Simulation summary

According to HSE06 on r2SCAN geometries, an In atom (bonded to 5 O; to 6 O without the defect; 3.93 Å from the defect) at an O vacancy holding one H (charge -1; as H on metal; the missing O was bonded to 1 In, 1 Ga and 1 Zn; nearest metals In at 1.6 Å, Ga at 1.7 Å, Zn at 2.5 Å, Zn at 2.7 Å and Ga at 3.7 Å) in amorphous InGaZnO4 (a-InGaZnO4) (remark: such values missed their lab check, which had only other elements; a learned potential made the glass; metals trap two of the electrons, and in HSE06 such forms are almost never as stable as charge +1) has a ¹¹⁵In quadrupolar coupling constant C_Q of 167 MHz.